Compound	Space group	Case	Theory	Remark	Result
BiSb<sub>5</sub>Te<sub>9</sub>	P1	neutral Sb antisite on the Te site (SbTe) (site 9 of 9), 30-atom simulation cell	optB86b-vdW	-	calculated electronic gap between occupied and empty levels 0.000 eV
Al<sub>4</sub>P<sub>3</sub>N	P-43m	substitutional Ge impurity at the P site (GeP), substituted fraction x = 1/12	PBE	-	calculated electronic gap between occupied and empty levels 0.000 eV
SnSi<sub>9</sub>	Cm	-	r²SCAN+rVV10	-	calculated electronic gap between occupied and empty levels 0.000 eV
half-Heusler BiNiY	-	substitutional Pb impurity at the Bi site (PbBi), substituted fraction x = 1/8	WC	-	calculated electronic gap between occupied and empty levels 0.000 eV
MoW<sub>2</sub>Si<sub>6</sub>	C222	neutral Si monovacancy (VSi) (next to 1 Mo, 5 Si and 4 W), 36-atom simulation cell	mBJ	-	calculated electronic gap between occupied and empty levels 0.000 eV
Al<sub>5</sub>GaP<sub>3</sub>As<sub>3</sub>	P3m1	substitutional O impurity at the P site (OP) (site 1 of 3), substituted fraction x = 1/9	B3LYP	-	calculated electronic gap between occupied and empty levels 0.000 eV
Ga<sub>2</sub>Tl<sub>2</sub>Se<sub>3</sub>Te	R3m	substitutional Sb impurity at the Se site (SbSe) (site 3 of 3), Sb doping level: 8.33%	PBE+D3(BJ)	-	calculated electronic gap between occupied and empty levels 0.000 eV
Sn4S5Se2Te	Cm	As substituting for Se, 1 in 4	r²SCAN+rVV10	-	calculated electronic gap between occupied and empty levels 0.000 eV
BAl3P2As2	P3m1	neutral As-on-Al antisite (next to 4 As), 32-atom cell	PBEsol+D3(BJ)	-	calculated electronic gap between occupied and empty levels 0.000 eV
ZrSiC2	P63mc	neutral C vacancy (4-fold site), 32-atom cell	r2SCAN	doubtful: the moment doesn't fit the electron count, so bands are partly filled on this k-mesh	calculated electronic gap between occupied and empty levels 0.000 eV
tellurantimony (Sb<sub>2</sub>Te<sub>3</sub>)	-	substitutional I impurity at the Te site (ITe) (3-fold site), substituted fraction x = 1/21	PBEsol+D3(BJ)	-	calculated electronic gap between occupied and empty levels 0.000 eV
WMoSe<sub>4</sub>	P-3m1	substitutional Sb impurity at the Mo site (SbMo), Sb doping level: 25%	PBE	-	calculated electronic gap between occupied and empty levels 0.000 eV
WMoS2Se2	P3m1	-	GFN1-xTB (tight binding)	-	calculated electronic gap between occupied and empty levels 0.121 eV
SrSi2	P4332	Bi substituting for Si, 1 in 16	PBE+D3(BJ)	-	calculated electronic gap between occupied and empty levels 0.000 eV
hexagonal graphite (C)	-	-	revTPSS	-	calculated electronic gap between occupied and empty levels 0.000 eV
Sn2Ge3Si3	Cm	-	PBE	-	calculated electronic gap between occupied and empty levels 0.000 eV
CaFCl	-	neutral Ca monovacancy (VCa) (next to 6 Cl) in a sheet, 36-atom simulation cell	PBE	-	calculated electronic gap between occupied and empty levels 0.000 eV
ZnHg<sub>2</sub>Te<sub>3</sub>	Imm2	substitutional Bi impurity at the Te site (BiTe) (next to 2 Hg and 2 Zn), Bi doping level: 16.7%	PBE+D3(BJ)	-	calculated electronic gap between occupied and empty levels 0.000 eV
CuAu-type GaCuSe<sub>2</sub>	-	substitutional Si impurity at the Ga site (SiGa), substituted fraction x = 1/8	PBEsol	-	calculated electronic gap between occupied and empty levels 0.000 eV
GaIn<sub>2</sub>YN<sub>4</sub>	Cm	neutral Ga monovacancy (VGa), 32-atom simulation cell	HSEsol	-	calculated electronic gap between occupied and empty levels 1.044 eV; net spin magnetization integrated over the cell 3 Bohr magnetons; maximum local spin moment 0.627 Bohr magnetons
SnGe	P3m1	-	HSE03	-	calculated electronic gap between occupied and empty levels 0.020 eV
PtHfSSe<sub>3</sub>	Pm	-	PBE	-	calculated electronic gap between occupied and empty levels 0.029 eV
SnSi<sub>4</sub>C<sub>5</sub>	P3m1	neutral Sn monovacancy (VSn), 40-atom simulation cell	HSE06	doubtful: the moment doesn't fit the electron count, so bands are partly filled on this k-mesh	calculated electronic gap between occupied and empty levels 0.000 eV; net spin magnetization integrated over the cell 1.5 Bohr magnetons; maximum local spin moment 0.383 Bohr magnetons
Al<sub>3</sub>La<sub>3</sub>N<sub>2</sub>O<sub>6</sub>	Cm	neutral Al monovacancy (VAl) (4-fold site), 28-atom simulation cell	HSEsol	-	calculated electronic gap between occupied and empty levels 0.217 eV; net spin magnetization integrated over the cell 3 Bohr magnetons; maximum local spin moment 0.904 Bohr magnetons
Ga2PAs	Cm	neutral P vacancy, under -0.75% of biaxial strain in the (11-20) plane ({110} on the underlying cubic axes), 36-atom cell	PW91	-	calculated electronic gap between occupied and empty levels 0.000 eV
SeO2	Pmc21	P substituting for O (site 1 of 3), 1 in 16	HSE06@PBE	-	calculated electronic gap between occupied and empty levels 1.514 eV; net spin magnetization integrated over the cell 1 Bohr magnetons; maximum local spin moment 0.246 Bohr magnetons
BiNa<sub>3</sub>O<sub>4</sub>	Cmmm	biaxially strained by -0.8% in the ordered crystal's own (001) plane	HSE06@PBE	-	calculated electronic gap between occupied and empty levels 2.331 eV
Sn<sub>4</sub>Pb<sub>2</sub>Se<sub>3</sub>Te<sub>3</sub>	P2/m	substitutional Bi impurity at the Sn site (BiSn) (site 2 of 2), substituted fraction x = 1/8	PBE	-	calculated electronic gap between occupied and empty levels 0.000 eV
luzonite-type Ga<sub>3</sub>InAs<sub>4</sub>	-	substitutional Mg impurity at the In site (MgIn), substituted fraction x = 1/4	PBEsol	-	calculated electronic gap between occupied and empty levels 0.000 eV
Al<sub>2</sub>O<sub>3</sub>	Pnnm	substitutional P impurity at the O site (PO) (2-fold site), P doping level: 8.33%	HSE06@PBE	-	calculated electronic gap between occupied and empty levels 1.926 eV; net spin magnetization integrated over the cell 1 Bohr magnetons; maximum local spin moment 0.293 Bohr magnetons
Sn4Ge7Si	P3m1	neutral Sn vacancy (site 2 of 4), 36-atom cell	PBEsol	-	calculated electronic gap between occupied and empty levels 0.000 eV
SnGeS3Se	P1	Br substituting for S (site 1 of 3), 1 in 18	r²SCANh	-	calculated electronic gap between occupied and empty levels 1.167 eV; net spin magnetization integrated over the cell 1 Bohr magnetons; maximum local spin moment 0.161 Bohr magnetons